First-principles data

* reaction RuCl* → Ru* + Cl* on Ru/Si-terminated CsCl-type RuSi(110): RPBE//rev-vdW-DF2 E<sub>a</sub> from the adsorbed reactant 0.96 eV
* CH<sub>2</sub>CHCHCCH<sub>2</sub>* → CH<sub>2</sub>CCHCCH<sub>2</sub>* + H* on Mo(111): r2SCAN+rVV10//rev-vdW-DF2 (remark: the same calculation in rev-vdW-DF2 missed its lab check) E<sub>a</sub> from the adsorbed reactant 0.49 eV, transition-state level on the energy profile, with the gas-phase reactant as zero -3.60 eV
* reaction Al(dmap)Cl* → AlCl* + dmap* on Al/Ni-terminated NiAl(110), dmap: 1-dimethylamino-2-propoxide: r2SCAN+rVV10//rev-vdW-DF2 (remark: the same calculation in rev-vdW-DF2 missed its lab check; DFT didn't follow the whole path) E<sub>a</sub> from the adsorbed reactant 1.36 eV
* elementary step C<sub>2</sub>H<sub>2</sub>_ad → 2 CH_ad on Rh(111) with an I precoverage of 4.0 × 10¹⁴ atoms/cm², slab area 1.01 × 10⁻¹⁴ cm² per cell: rev-vdW-DF2 (remark: this method missed its lab check on clean surfaces' barriers; only an estimate, as no saddle converged) E<sub>a</sub> from the adsorbed reactant 0.50 eV, E<sub>a</sub>,rev (from separately adsorbed products) 0.98 eV
* fragmentation COOH(a) → CO(a) + OH(a) on (10-11)-oriented ε-TaN with nitrogen termination: optB88-vdW//rev-vdW-DF2 (remark: the same calculation in rev-vdW-DF2 missed its lab check) E<sub>a</sub> from the adsorbed reactant 0.59 eV
* breakdown of CCHCHCO already adsorbed on ruthenium (0001) into CHCHC* and CO*: rev-vdW-DF2 (remark: this method missed its lab check; the saddle is mainly another motion than the bond's breaking) E<sub>a</sub> from the adsorbed reactant 0.79 eV
* breakdown of CHCCHCC already adsorbed on Al/Ir-terminated IrAl(110) into CHCC* and CHC*: rev-vdW-DF2 (remark: this method missed its lab check) E<sub>a</sub> from the adsorbed reactant 2.19 eV
* reaction Co(Me-amd)2* → Co(CH3NC(CH3)NCH2)(Me-amd)* + H* on Al/Co-terminated CoAl(110), Me-amd: N,N'-dimethylacetamidinate: RPBE//rev-vdW-DF2 E<sub>a</sub> from the adsorbed reactant 0.64 eV, transition-state level on the energy profile, with the gas-phase reactant as zero -0.06 eV
* SiFCH3* → SiCH3* + F* on the Si-terminated NbSi2(10-12) surface: r2SCAN+rVV10//rev-vdW-DF2 (remark: the same calculation in rev-vdW-DF2 missed its lab check; the surface itself rearranges) E<sub>a</sub> from the adsorbed reactant 0.38 eV
* SiBrI<sub>2</sub>_ads → SiBrI_ads + I_ads on silicon-terminated TiSi<sub>2</sub>(111) with the C54 structure: rev-vdW-DF2 (remark: this method missed its lab check) E<sub>a</sub> from the adsorbed reactant 0.08 eV
* dissociation of adsorbed CH<sub>2</sub>NH into adsorbed CH<sub>2</sub>N and H on the N/Ti-terminated TiN(100) surface: rev-vdW-DF2 (remark: this method missed its lab check) E<sub>a</sub> from the adsorbed reactant 1.14 eV, transition-state level on the energy profile, with the gas-phase reactant as zero 0.10 eV
* dissociation of adsorbed AlHF<sub>2</sub> into adsorbed AlHF and F on the Al/Rh-terminated RhAl(110) surface: r2SCAN+rVV10//rev-vdW-DF2 (remark: the same calculation in rev-vdW-DF2 missed its lab check) E<sub>a</sub> from the adsorbed reactant 1.09 eV, transition-state level on the energy profile, with the gas-phase reactant as zero -1.94 eV
* splitting of chemisorbed or physisorbed CHCHCHCC into CHCHCH* + C2* on aluminum-terminated θ-CuAl<sub>2</sub>(001): optB88-vdW//rev-vdW-DF2 (remark: the same calculation in rev-vdW-DF2 missed its lab check) E<sub>a</sub> from the adsorbed reactant 0.89 eV
* dissociation step MoO(H<sub>2</sub>O)N(ad) → MoON(ad) + H<sub>2</sub>O(ad) on β-Mo<sub>2</sub>N(001) with mixed Mo/N termination: rev-vdW-DF2 (remark: this method missed its lab check) E<sub>a</sub> from the adsorbed reactant 0.58 eV
* dissociation of adsorbed Co(CO)(NO) into adsorbed Co(CO) and NO on the Si-terminated CoSi<sub>2</sub>(111) surface: optB88-vdW//rev-vdW-DF2 (remark: the same calculation in rev-vdW-DF2 missed its lab check; the saddle has no imaginary mode on a rigid slab) E<sub>a</sub> from the adsorbed reactant 0.58 eV
* CH<sub>3</sub>C(CH)O* → CH<sub>3</sub>C(C)O* + H* on Cu(111): r2SCAN+rVV10//rev-vdW-DF2 (remark: the same calculation in rev-vdW-DF2 missed its lab check) E<sub>a</sub> from the adsorbed reactant 1.48 eV